| Crystal | Case | Method | Remark | Core-level Hf 4f7/2 binding-energy shift (relative to the substrate's own line) [eV] |
|---|---|---|---|---|
| amorphous HfO2 with 6.7 OH groups/nm² | surface Hf atom (bonded to 6 O, and to O of the adsorbate; 3.2 Å below the adsorbate-free surface's top heavy atom) beside intact adsorbed iPrOH, adsorbate coverage of 0.84 per nm² | PBEsol ΔSCF on r2SCAN+rVV10 geometries | its lab check passed, but had no case like this; one small patch, and a learned potential made the glass; less sure for a transition metal in a compound | 0.25 |